Calculated properties

[PBEsol on HSE06 geometries] wurtzite GaN in P63mc, (Be_i–B_Ga) defect complex, charge +1, spin 1/2, about Cs symmetry, nucleus: Ga with 4 N at 1.94 to 2.04 Å, 3.29 Å from the atom with the most spin (remark: this charge is never the stable one): quadrupole coupling eQVzz/h of ⁶⁹Ga = -14.4 MHz, net spin on the atom (in its Voronoi cell) = 0.036 electrons